Calculated properties

[HSE06] AlTi2AsO8 in C222: net magnetic moment = 0.00 μB/atom
[LDA] BaMgZnGa2N4 in P2/m: shear modulus = 80 GPa, Young's modulus = 202 GPa
[r2SCAN+rVV10] rhombohedral SnCo2Zr2Te(11-20) in R3m, non-spin-polarized: work function = 3.98 eV
[r²SCAN] tetragonal Co2Mg3CaH12 in P-4m2: density = 2.94 g/cm³, energy above competing phases = 46 meV/atom, cohesive energy = 2.79 eV/atom, states at Fermi level = 0.12 per eV per atom